Simulation summary

| compound | case | theory | remark | trap depth Ec − Et (0/-1) [eV] | trap level Et − Ev (0/-1) [eV] |
|---|---|---|---|---|---|
| N on O's site in amorphous InGaZnO4 | at an O site originally bonded to In at 2.05 Å, In at 2.06 Å, In at 2.12 Å | HSE06 (relaxed in HSE06) | a learned potential made the glass; not checked against measurements, and a related check on crystals missed; one site in one model | 0.64 | 1.80 |